Calculated properties

compound, space group, case, functional, remark, result
trigonal Pt2Al3, "P-3m1, trigonal", "interstitial O, having pushed one Pt off its site", LAK + defect scattering theory, "not checked against measurements; less reliable, as a host atom has left its site; spin-orbit coupling would change it", isotropic average of the dilute-limit defect resistivity per at.% 36.0 μΩ cm per at.%
Ag at the Ir/TiN coincidence phase boundary with (111) planes facing each other and Ti-terminated TiN, -, "one solute atom per 1.02 nm², matched at 16:13 surface cells, rotated by 13.9°, TiN strained by 0.8% and 0.8%", r2SCAN meta-GGA, "not checked against measurements; an idealized interface, with no sites tried inside the TiN; the conductor would break within itself first", "surface segregation energy E_seg^surf relative to substitution in bulk Ir, solute on the TiN fracture surface (negative if bound) -1.71 eV"
single He atom inserted into amorphous Ti37Al27C36, -, mean over cells, r2SCAN meta-GGA, "not checked against measurements; a site's energy may be too low, if the glass itself settled; a cell of the glass isn't fully settled; a most stable site has a host atom moved to another place, and a lower one may have been missed; a learned potential made the glass", zero-point correction to the solution energy at the most stable site (from He gas) 0.09 eV
alpha-quartz silica, "P3221, trigonal", "Sn–S complex (Sn_Si–S_O), net spin 1 μB at charge +3 and 0 μB at charge +2, in a metastable form at charge +2", HSE06 hybrid DFT, "it has rearranged away from the named sites; one charge is never the lowest (negative U); an unsure charge correction; such barriers missed their lab check, and real ones can be far lower", "Eb,p (classical, CC diagram, q = +2 before capture) 0.00 eV; Marcus hole-capture barrier, q = +2 0.00 eV"
clean α-Al2O3(1-102) surface, -, "surface Al atom (bonded to 5 O, and to O of the adsorbate; 0.2 Å below the adsorbate-free surface's top heavy atom) beside intact adsorbed EtOH, coverage 0.82 per nm²", r2SCAN ΔSCF on r2SCAN+rVV10 geometries, "its calibration, in a metal, may not carry over", binding energy Eb of the aluminum 2p3/2 level with respect to the vacuum level of the surface without adsorbates (calibrated to one measured line) 79.30 eV
amorphous In-Ga-Zn oxide (In:Ga:Zn = 2:1:3), -, "O atom (bonded to 1 In, 1 Ga and 1 Zn; 2.71 Å from the defect) at interstitial H (charge -1; as H on metal; nearest metals Ga at 1.6 Å, Zn at 1.9 Å, Zn at 3.1 Å, In at 3.2 Å and In at 3.3 Å)", r2SCAN meta-GGA, such values missed their lab check; a learned potential made the glass; usually not the lowest form at this charge; includes a lasting rearrangement of the glass, ¹⁷O QCC (C_Q) 3.15 MHz; electric-field-gradient (EFG) asymmetry η 0.63
first intermediate in the aqueous cleavage of the Si-Si bond of SiF-Si across the dimer of a nine-atom cage cut from Si(100) and capped with H (a cluster model of silicon) by water, -, "3 further explicit waters, in pure water, associative path; at this point: adduct", ωB97M-V/SMD//B3LYP-D4, -, WBI(Si–Si_leaving) 0.90; IAO atomic charge at the Si centre 0.79 e; leaving-silicon IAO charge 0.00 e; Wiberg bond order of the new Si–O bond 0.64
intermediate complex in the ligand exchange TaH(CH3)2Cl2 + AlH3 → TaH2(CH3)Cl2 + AlH2(CH3) in the gas phase, -, "singlet, with both the old and the new bonds", PBE0-D3(BJ)//ωB97X-D3(BJ), not checked against measurements, ΔH(298 K) relative to separated reactants -99.5 kJ/mol
ionization of the monoanion [TaO(C6H4O2)(OH)2(H2O)]⁻ to the dianion [TaO(C6H4O2)(OH)3]²⁻ and H⁺ in aqueous media, -, "ligand, in any protonation state: catecholate", ωB97M-V/SMD//B3LYP-D4 with 12 explicit outer waters plus a DLPNO-CCSD(T) correction found without them, the same calculation in ωB97M-V/SMD missed its lab check; the method's mean absolute error on like measurements is 1.9 log units, −log Ka at 25 °C 8.2
4H-silicon carbide, "P63mc, hexagonal", "vacancy–S complex (V_C–S_C), 4H polytype, charge 0, C1 symmetry, atom: the defect's S, with 4 Si as neighbours", PBEsol at r2SCAN's lattice, the structure may be metastable in r2SCAN, Einstein frequency along the stiffest axis (all other atoms fixed) 407 cm-1
interstitial H in amorphous In-Al-Zn-O with an In:Al:Zn atomic ratio of 3:1:2, -, 154-atom sample no. 4, HISS + transition-state theory with r2SCAN prefactors, "a learned potential made the glass; the activation energy is too high, to judge by measurements on In-Ga-Zn oxides", "activation energy Ea for diffusion of the defect with charge +1 between 100 and 400 °C 1.30 eV; log10 of the diffusion prefactor in cm²/s (charge +1, 100 to 400 °C) -2.2"
product complex of the gas-phase abstraction Rh(EtCp)(CO)2 + O → Rh(cyclo[C(CH2CH2)CHCHCHCH])(CO)2 + OH, -, triplet, r2SCAN-D4//ωB97X-D3(BJ), not checked against measurements, ΔH(298 K) relative to separated reactants -111.9 kJ/mol
"SrO-terminated (001) surface of tetragonal SrTiO3, bare before adsorbing 5.0 HCl per nm²", -, 1.21 nm² cell, r2SCAN+rVV10, "a rebuilt layer, which a real surface needn't reach", "mean net atomic charge (Bader) before modification, surface O that gains 1 added H neighbours -1.39 e; ⟨q_Bader⟩ after modification, surface O coordinated by 1 added H -1.35 e; mean length of the intact back bonds to Sr, Ti before the modification (surface O bonded to 1 H of the added atoms) 2.492 Å; mean length of the intact back bonds to Sr, Ti after the modification (surface O bonded to 1 H of the added atoms) 2.499 Å"
"Ge(100)-(2×1), with one H on each dimer atom", -, "etch step (*Ge)2(*GeH)GeCl + HF(g) → (*Ge)2GeClF + *GeH2 (HF breaking the Ge-Ge dimer bond), 1.28 nm² cell", rev-vdW-DF2//r2SCAN+rVV10, not checked against measurements, adsorption energy of the pre-reaction complex (negative if exothermic) -0.35 eV; ΔE_rxn from isolated reactants to product -0.35 eV
yttrium- and fluorine-doped tetragonal HfO2 (space group P42/nmc) with Y on 3.12% of the cation sites and F on 1.56% of the anion sites, -, "stress-free, one quasi-random Hf31YO63F cell", r2SCAN+rVV10, not checked against measurements, calculated bandgap energy (counting any defect levels) 5.16 eV
atomic Rh incorporated interstitially in silicon-rich a-SiN:H ([H] = 13 at.%), -, mean over cells' lowest sites, r2SCAN+rVV10 on r2SCAN geometries, "not checked against measurements; the glass is a bond-switching model; a charge between them is left out, as it didn't stay on the guest; inside a band", (+/3+) level relative to the valence band maximum -0.43 eV
gaseous TaCl4(hfac)⁻, -, "doublet, anion of: tetrachloro(hexafluoroacetylacetonato)tantalum", ωB97X-D3(BJ), -, vibrational zero-point energy 1.938 eV
a-Ga2O3, -, "Ga atom (bonded to 4 O; 2.66 Å from the defect) at an O vacancy holding one H (charge +1; as H on metal; the missing O was bonded to 3 Ga; nearest metals Ga at 1.9 Å, Ga at 2.2 Å, Ga at 2.6 Å, Ga at 2.7 Å and Ga at 2.9 Å)", r2SCAN meta-GGA, "not checked against measurements; a learned potential made the glass; without the cell's charged background, about 0.2 eV higher per unit of positive charge; with the core hole its sign may differ", "ΔEB(Ga 1s, initial state) with respect to the pristine-film Ga average 0.42 eV; initial-state Ga 1s core-level binding energy shift relative to the same atom in the defect-free structure 0.20 eV"
"thermal ALD of CuAl2 on Al/Cu-terminated θ-CuAl2(101) from Cu(acac)2, then AlH(CH3)2", -, "doses: 10 Pa for 2 s then 100 Pa for 10 s, with 5 s purges, acac: acetylacetonate", a mean-field microkinetic model on RPBE//rev-vdW-DF2 (worse than guessing on published processes), "this model missed its lab check; growth from the precursor alone may be false; the precursor already loosens a ligand as it lands; the model has no sink for the precursor's carbon, so any that stays limits growth; saturation is unsure, as dense layers rebuild the surface; growth, off the film's composition, with solid Al2O3 favoured; the co-reactant alone keeps depositing its own metal", net Al deposition per ALD cycle at 100 °C 0.83 atoms/nm²; net Cu deposition per ALD cycle at 100 °C 1.5 atoms/nm²
amorphous In-Ga oxide (In:Ga = 1:2), -, "O atom (bonded to 1 In and 2 Ga at 1.83 to 2.22 Å), defect-free, quenched sample 4", HSE06 on r2SCAN geometries, such values missed their lab check; a learned potential made the glass, ¹⁷O QCC (C_Q) 4.27 MHz
"fluorinated wurtzite-type ZnO(10-10) (restructured, F-bearing) after a surface HF uptake of 6.0 molecules/nm²", -, 1.34 nm² cell, r2SCAN+rVV10, "a rebuilt layer, which a real surface needn't reach; from a provisional projection", "initial mean ICOHP of the O–Zn back bonds that survive modification, for surface O that ends up lifted and bonded to 1 added H -2.06 eV"
Co(acac)2 adsorbed on Si-terminated CoSi2(111) precovered with 2.7 acac per nm², -, "1.49 nm² cell, acac: acetylacetonate", rev-vdW-DF2, an adsorbed state may be short-lived; the search may have missed a lower arrangement of the layer, Bader charge on the adsorbate (net) -0.25 e; work function shift upon adsorption 0.59 eV; maximum harmonic vibrational wavenumber of the adsorbate 3095 cm-1
"free-standing (101)-oriented anatase TiO2 film (I41/amd, 6 cation layers thick)", -, "2×1 cell, bare, doped with 1 Y for Ti and 1 interstitial H per 39 Å² cell, dopants in the second cation layer", r2SCAN+rVV10, not checked against measurements, "mean Δ bond vector, doped vs undoped, in cation layer 1 from the dopant-side face 0.14 Å; mean Δ bond vector, doped vs undoped, in cation layer 2 from the dopant-side face 0.23 Å; mean Δ bond vector, doped vs undoped, in cation layer 3 from the dopant-side face 0.06 Å; mean Δ bond vector, doped vs undoped, in cation layer 4 from the dopant-side face 0.03 Å; mean Δ bond vector, doped vs undoped, in cation layer 5 from the dopant-side face 0.01 Å; mean Δ bond vector, doped vs undoped, in cation layer 6 from the dopant-side face 0.01 Å"
amorphous gallium zinc oxide with an atomic Ga:Zn ratio of 1:5, -, "O atom (neighbours Zn at 1.95 Å (which has 4 O), Zn at 1.97 Å (4 O), Zn at 1.98 Å (4 O), Zn at 1.99 Å (4 O)), defect-free, quenched sample 4", LAK ΔSCF on r2SCAN geometries, not checked against measurements; a learned potential made the glass, O 1s core-level shift (CLS) from the mean O binding energy in the pristine film -0.07 eV
pristine Ru(0001), -, "band of the antisymmetric In-C stretch of CH3 bonded to In (one mode per cell) at the reacting site after the step InMe3 → InMe2* + Me*, 1.0 nm² cell", DFT (PBEsol), such values missed their lab check in r2SCAN+rVV10; the product may have lower forms, harmonic frequency ω 460 cm-1
"fluorinated monoclinic HfO2(-111), with 18.3 F per nm²", -, "reaction Hf(tfac)3* + F* + Htfac(g) → Hf(tfac)4* + HF(g) (tfac = trifluoroacetylacetonate) at a top Hf atom (originally bonded to 6 F; already out on the surface, 6.3 Å from its lattice site), in a rebuilt form of the surface, 1.31 nm² cell", HSE06-D3(BJ)//r2SCAN+rVV10, "not checked against measurements; a state may be metastable; crowded by its periodic images; includes a rearrangement of the surface; the surface has many rebuilt forms, and lower ones may exist; the surface is metastable, as it has a lower form", ΔE_uptake of the ligand -0.02 eV
"GaAs(100)-(2×2), ending in As dimers with one H each", -, "C atom (in C5H16NSi, which has no bond to the surface; bonded to 3 H and Si; C-Si 1.85 Å; one of 2 alike) of reacted SiMe3(NMe2) (turned into C5H16NSi (with H from the slab, with no bond to the surface)), coverage 0.78 per nm²", r2SCAN+rVV10, other products may be lower, internuclear distance of the carbon-hydrogen bond 1.09 Å; z coordinate relative to the highest non-hydrogen atom of the slab without adsorbate 2.1 Å
Si3N4/Al0.25Ga0.75N stack with interfaces on the polar Al0.25Ga0.75N faces, -, N atom (bonded to 1 H at 1.00 Å and 2 Si at 1.67 to 1.73 Å; bonded to the added H; 3.9 Å into the amorphous Si3N4 from the interface at the N face (000-1) of Al0.25Ga0.75N) at interstitial H (charge +1; 4.7 Å into the amorphous Si3N4 from the interface at the N face (000-1) of Al0.25Ga0.75N) in a stack, r2SCAN ΔSCF on HSE06 geometries, atoms' shifts narrowly missed their lab check; one small model of the interface; includes this model's interface dipole, N 1s core-level shift relative to the mean binding energy inside defect-free Al0.25Ga0.75N 0.45 eV
amorphous indium gallium oxide with an atomic In:Ga ratio of 1:5, -, "O atom (bonded to 3 Ga; 3.23 Å from the defect) at interstitial H (charge -1; as a hydroxyl; nearest metals In at 2.5 Å, Ga at 2.6 Å, Ga at 2.6 Å, In at 3.0 Å and Ga at 3.2 Å)", r2SCAN meta-GGA, "such values missed their lab check; a learned potential made the glass; metals trap two of the electrons, and in HSE06 such forms are almost never as stable as charge +1", ¹⁷O QCC (C_Q) 5.74 MHz; electric-field-gradient (EFG) asymmetry η 0.23
polar orthorhombic hafnium oxide, "Pca21, orthorhombic", "Ta–Sc complex (Ta_Hf–Sc_Hf), charge -1, spin 1/2, about C1 symmetry, nucleus: Ta with 7 O at 1.98 to 2.33 Å, part of the defect and with the most spin", HSE06 hybrid DFT, "transition-metal guests' couplings missed their lab check; much of the isotropic part may be the PAW potential's error; the PAW potential made test molecules' isotropic parts too large; the electron may be partly the host's own; the orbital term is left out, and may be large; the isotropic part lacks core polarization; in a test radical the isotropic part was over 25% off the all-electron value", ¹⁸¹Ta principal hyperfine constant of smallest magnitude -385 MHz; intermediate-magnitude principal value of the ¹⁸¹Ta hyperfine coupling tensor -395 MHz; ¹⁸¹Ta A-tensor principal component with the largest absolute value -619 MHz
monoclinic ZrO2, P21/c, "N on O's site, on the O site with 3 Zr neighbours at a mean 2.09 Å, net spin 0 μB at charge +3 and 1 μB at charge +2, in a metastable form at charge +3", r2SCAN + one-dimensional multiphonon theory with HSE06 coupling, "one charge is never the lowest (negative U); a lower electronic state was found; the host also self-traps holes; the repulsion is overstated; such values missed their lab check badly, and real capture can be far faster", "direct multiphonon hole capture cross-section at room temperature, charge state +2 8e-23 cm²"
gaseous GaCl2(NH3), -, name: amminedichlorogallium, binary-encounter-Bethe (BEB) theory on G0W0 levels//ωB97X-D3(BJ), not checked against measurements, electron kinetic energy at the ionisation cross-section peak (E_peak) 70 eV